crystal	symmetry	case	method	remark	result
tetragonal GaIn<sub>5</sub>Pd<sub>2</sub>Ir<sub>4</sub>	I4/mmm	-	AM05	-	density of states within about 0.4 eV of the Fermi level 0.282 states/eV per atom
monoclinic Ti<sub>2</sub>PS<sub>2</sub>	C2/m	-	HSE06+D3(BJ)	-	density of states within about 0.4 eV of the Fermi level 0.303 states/eV per atom
orthorhombic RhIrCa<sub>2</sub>N<sub>2</sub>	Pmmm	-	DFT-LDA	-	density of states within about 0.4 eV of the Fermi level 0.427 states/eV per atom
monoclinic Ga<sub>2</sub>AlPSb<sub>2</sub>	Cm	-	DFT-LDA	-	density of states within about 0.4 eV of the Fermi level 0.064 states/eV per atom
monoclinic PbSnGe<sub>7</sub>Si	Cm	-	HSE06 hybrid DFT	-	density of states within about 0.4 eV of the Fermi level 0.023 states/eV per atom; energy of mixing from Sn2Ge7Si and Pb2Ge7Si in the Imm2 structure 0.848 meV/atom
TaAu	Pm-3m	1 + 1 superlattice	DFT (PBEsol)	-	density of states within about 0.4 eV of the Fermi level 1.185 states/eV per atom; Drude plasma energy (mean over directions) 3.855 eV; resistivity times mean free path, ρλ (mean over directions) 10.38 10⁻¹⁶ Ω m²
hexagonal VTaB<sub>4</sub>	P6/mmm	1/1 superlattice	DFT (PBEsol)	-	density of states within about 0.4 eV of the Fermi level 0.385 states/eV per atom; Drude plasma energy (mean over directions) 6.546 eV; Drude plasma energy (in the basal plane) 6.712 eV; Drude plasma energy (along c) 6.202 eV; resistivity times mean free path, ρλ (mean over directions) 7.161 10⁻¹⁶ Ω m²; resistivity times mean free path, ρλ (in the basal plane) 6.825 10⁻¹⁶ Ω m²
monoclinic Ta<sub>6</sub>C<sub>5</sub>	C2/m	-	r2SCAN meta-GGA	-	density of states within about 0.4 eV of the Fermi level 0.306 states/eV per atom
Ca4Au4BiSb3	P-43m	-	r2SCAN+SOC	-	density of states within about 0.4 eV of the Fermi level 0.086 states/eV per atom
TaNbRu2	Imma	-	SCAN	-	density of states within about 0.4 eV of the Fermi level 0.805 states/eV per atom
orthorhombic YC<sub>2</sub>	Cmmm	-	HSE06 hybrid DFT	doubtful: the cells may differ in a second way, such as a distortion that only some of them made, so their differences needn't come from the stated change	density of states within about 0.4 eV of the Fermi level 0.236 states/eV per atom; highest zone-centre vibration of the computed cell 1022 cm⁻¹
hexagonal VB<sub>2</sub>	-	-	rSCAN	-	density of states within about 0.4 eV of the Fermi level 0.376 states/eV per atom
cubic ZnN	F-43m	-	DFT (PBEsol)	-	density of states within about 0.4 eV of the Fermi level 0.707 states/eV per atom
Au2Na5Ag	P-4m2	-	r2SCAN meta-GGA	-	density of states within about 0.4 eV of the Fermi level 0.271 states/eV per atom; shear modulus (Hill average) 8.92 GPa; Young's modulus (Hill average) 24.24 GPa; highest zone-centre vibration of the computed cell 205.4 cm⁻¹; Poisson's ratio (Hill average) 0.359; longitudinal speed of sound in a polycrystal 2.629 km/s
tetragonal ordered Ba<sub>0.5</sub>Sr<sub>0.5</sub>Mg	P4/mmm	-	HSEsol	-	density of states within about 0.4 eV of the Fermi level 0.805 states/eV per atom; shear modulus (Hill average) 12.94 GPa; Young's modulus (Hill average) 31.53 GPa; highest zone-centre vibration of the computed cell 167.3 cm⁻¹; energy of mixing from BaMg and SrMg in the Pmma structure 9.132 meV/atom; Poisson's ratio (Hill average) 0.218
hexagonal MgP	P-62m	-	TASK	-	density of states within about 0.4 eV of the Fermi level 0.165 states/eV per atom
monoclinic MoVTiTe<sub>6</sub>	Cm	-	rVV10	-	density of states within about 0.4 eV of the Fermi level 0.631 states/eV per atom; shear modulus (Hill average) 15.25 GPa; Young's modulus (Hill average) 40.07 GPa; highest zone-centre vibration of the computed cell 278.9 cm⁻¹; Poisson's ratio (Hill average) 0.314
trigonal Al<sub>3</sub>PNSb	P3m1	-	DFT (PBEsol)	-	density of states within about 0.4 eV of the Fermi level 0.230 states/eV per atom
La2W4SiGe3C2	I4mm	-1.6% uniaxial strain along [110]	rMS-RPBEl	-	density of states within about 0.4 eV of the Fermi level 0.451 states/eV per atom
tetragonal Ga<sub>4</sub>Co<sub>2</sub>Fe	I4/mmm	-	r2SCAN meta-GGA	doubtful	density of states within about 0.4 eV of the Fermi level 0.353 states/eV per atom; spin polarisation near the Fermi level -40.23 %; highest zone-centre vibration of the computed cell 311.0 cm⁻¹; largest spin moment on one atom 1.990 μB
VHg2	I4/mmm	-	r2SCAN meta-GGA	doubtful: it relaxed to a cell whose proportions differ from the given one's by over 8%	density of states within about 0.4 eV of the Fermi level 0.700 states/eV per atom; highest zone-centre vibration of the computed cell 192.0 cm⁻¹; largest spin moment on one atom 2.809 μB
trigonal CuO	P3m1	-	BEEF-vdW	-	density of states within about 0.4 eV of the Fermi level 1.216 states/eV per atom
tetragonal NiCo<sub>2</sub>LaC	P4/mmm	-	r2SCAN meta-GGA	-	density of states within about 0.4 eV of the Fermi level 0.678 states/eV per atom; highest zone-centre vibration of the computed cell 593.0 cm⁻¹
monoclinic Sn<sub>3</sub>Zn<sub>2</sub>LiTi<sub>6</sub>	C2/m	-	SG4	-	density of states within about 0.4 eV of the Fermi level 0.891 states/eV per atom; energy of mixing from Ti2ZnSn and Ti2LiSn in the P4/mmm structure -5.162 meV/atom
orthorhombic CrMn<sub>2</sub>Mo<sub>6</sub>W<sub>3</sub>	Imm2	-	DFT (PBEsol)	-	density of states within about 0.4 eV of the Fermi level 0.910 states/eV per atom; highest zone-centre vibration of the computed cell 276.7 cm⁻¹; energy of mixing from WMo2Cr and WMo2Mn in the F-43m structure -2.518 meV/atom
trigonal Zr<sub>6</sub>CN<sub>5</sub>	P-3m1	at the lattice parameters of Ti<sub>6</sub>CN<sub>5</sub>	mBEEF	-	density of states within about 0.4 eV of the Fermi level 0.235 states/eV per atom
monoclinic ZrHf<sub>2</sub>C	C2/m	-	HISS	-	density of states within about 0.4 eV of the Fermi level 0.590 states/eV per atom; highest zone-centre vibration of the computed cell 621.1 cm⁻¹; energy of mixing from Zr3C and Hf3C in the Immm structure 15.50 meV/atom
rhombohedral Pd<sub>3</sub>V	R-3m	-	BLYP	-	density of states within about 0.4 eV of the Fermi level 1.075 states/eV per atom; spin polarisation near the Fermi level 71.92 %; largest spin moment on one atom 1.569 μB
orthorhombic ordered Ta<sub>0.5</sub>Nb<sub>2.5</sub>V<sub>2</sub>	Amm2	-	DFT (PBEsol)	-	density of states within about 0.4 eV of the Fermi level 1.508 states/eV per atom; highest zone-centre vibration of the computed cell 237.9 cm⁻¹; energy of mixing from Ta3V2 and Nb3V2 in the I4/mmm structure 2.956 meV/atom
monoclinic Bi<sub>2</sub>Ag<sub>2</sub>CaBa	C2/m	-	DFT (PBEsol)	-	density of states within about 0.4 eV of the Fermi level 0.120 states/eV per atom
Pt2SnPb	P-6m2	-	WC	-	density of states within about 0.4 eV of the Fermi level 0.433 states/eV per atom; highest zone-centre vibration of the computed cell 183.8 cm⁻¹
Al<sub>2</sub>CuO<sub>4</sub> spinel	-	-	DFT (PBEsol)	-	density of states within about 0.4 eV of the Fermi level 0.485 states/eV per atom; spin polarisation near the Fermi level -69.99 %; largest spin moment on one atom 0.632 μB